First-principles data

Within SCAN, LaRuP in P63/mmc, No. 194 is found to have an average volume per atom of 20.5 A^3/atom. Within LDA+SOC, Nb3W2Al in P4/mmm, No. 123 is found to have a calculated electronic band gap of 0.00 eV.